First-principles data

Sr3GaSb3 [P21/c]
functional: r²SCAN + SOC
spin splitting of the valence band: 0.00 meV
valence-band spin-splitting constant: 0.00 eV Å
CB spin splitting: 0.00 meV
coefficient α of the linear-in-k spin splitting in the conduction band: 0.00 eV Å

ScCoRuIn [F-43m]
functional: r2SCAN
average Bader charge of Sc: 1.53 e
average Bader charge of Co: -0.45 e
average Bader charge of Ru: -1.22 e
average Bader charge of In: 0.14 e

IrCuGa [P-6m2]
functional: r2SCAN
hyperbolic bandwidth: 0.00 eV
mean imaginary dielectric constant ε₂ due to interband transitions at wavelengths of 800 to 2500 nm: 29

SrLa2Ni [R3m]
functional: r2SCAN
dip position in the reflection spectrum: 460 nm
reflectance at the dip minimum: 46 %

LiAuI6 [P-1]
functional: r²SCAN+rVV10
hole effective mass along a direction 11° from [01−1]: 0.60 m_0
hole effective mass mh* at 24° from the b* axis: 2.4 m_0
mh* (6° from a): 4.6 m_0

Fr3FeCl5 [I4/mcm]
functional: r²SCAN+U+rVV10
Fe 3d orbital occupancy per atom: 6.2
Fe 3d-band center vs. VBM (occupied states): -3.63 eV
Cl 3p orbital occupancy per atom: 5.7
Cl 3p-band center vs. VBM (occupied states): -2.24 eV

ZrNbB4 [P6/mmm]
functional: r2SCAN
worst-axis resistivity scaling figure of merit ρ0 × λ: 10.6 ×10⁻¹⁶ Ω m²

SnSbTeSe2 [P21/m]
functional: r²SCAN+rVV10
Sn 5s orbital occupancy per atom: 1.6
band center ε_5s − EF of occupied Sn states: -6.55 eV
Sn 5p orbital occupancy per atom: 2.0
Sb 5s orbital occupancy per atom: 1.9
band center ε_5s − EF of occupied Sb states: -8.90 eV
Sb 5p orbital occupancy per atom: 2.6

YMgIr [Pnma]
functional: r2SCAN
modulus of rigidity: 40.3 GPa
Young's modulus: 107 GPa
lateral contraction ratio ν: 0.32
theoretical density: 8.27 g cm⁻³
incompressibility K: 99.8 GPa
universal anisotropy index A^U: 0.24

TiTaRh [Cmcm]
functional: r2SCAN
N(EF): 0.85 per eV per atom

YHfNi2P2 [P63/mmc]
functional: r2SCAN
average Bader volume per Y atom: 14.6 Å³
average Bader volume per Hf atom: 13.0 Å³
average Bader volume per Ni atom: 14.3 Å³
average Bader volume per P atom: 18.7 Å³

TaPd5Al2 [I4/mmm]
functional: r2SCAN
reflectivity at 450 nm: 57 %
reflectivity at 550 nm: 61 %
reflectivity at 633 nm: 54 %
reflectivity at 650 nm: 52 %

Zr2CoCuSn2 [P3m1]
functional: r2SCAN
worst-axis resistivity scaling figure of merit ρ0 × λ: 436 ×10⁻¹⁶ Ω m²

Nb2Co3Si [P63/mmc]
functional: r2SCAN
worst-axis resistivity scaling figure of merit ρ0 × λ: 17.8 ×10⁻¹⁶ Ω m²

RbCaMn2I8 [P-3]
functional: r²SCAN+U+rVV10
N(EF): 0.62 per eV per atom

Ti2TaSe6 [C2/m]
functional: r²SCAN+rVV10
stiffness coefficient c44: 31.6 GPa
stiffness coefficient c55: 35.0 GPa
stiffness coefficient c66: 23.0 GPa
stiffness coefficient c15: 13.2 GPa
stiffness coefficient c25: 8.7 GPa
stiffness coefficient c35: 27.6 GPa

Gd2Rh2Cd [Immm]
functional: r2SCAN
V/N: 21 Å³ per atom

TmAsS [Pnma]
functional: r2SCAN
interband ε2 at 3 eV: 5.7
interband ε2 at 5 eV: 11

Rb5GaAs2 [R-3m]
functional: r²SCAN+rVV10
absorption cross section per unit volume of a small sphere in water from 400 to 700 nm: 5.5 μm²/μm³
absorption cross section per unit volume of a small sphere in water from 700 to 1350 nm: 22 μm²/μm³

K5BaNbAs4 [Cc]
functional: r²SCAN+rVV10
V/N: 34 Å³ per atom

CsSrUBr6 [P-31c]
functional: r²SCAN+U
E_above_hull: 31 meV per atom
theoretical density: 3.79 g cm⁻³

ordered PdSn0.25Si0.75 [Pm]
functional: r2SCAN
worst-axis resistivity scaling figure of merit ρ0 × λ: 18.8 ×10⁻¹⁶ Ω m²

Na3AuGe4 [Pmmn]
functional: r2SCAN
plasma frequency ωp: 1.86 eV
root-mean-square Fermi velocity: 7.27 ×10⁵ m/s
ρλ: 139 ×10⁻¹⁶ Ω m²
ωp,min: 0.57 eV
highest plasma frequency ωp in any direction: 3.08 eV
resistivity × MFP along the best axis: 62.4 ×10⁻¹⁶ Ω m²

ZnGa2Te3Se [P1]
functional: r²SCAN+rVV10
band gap pressure coefficient: 6.4 meV/GPa
calculated ∂Eg/∂(ln V): -0.25 eV
calculated slope of the minimum direct gap vs. ln(V/V0): -2.56 eV
incompressibility K: 39.0 GPa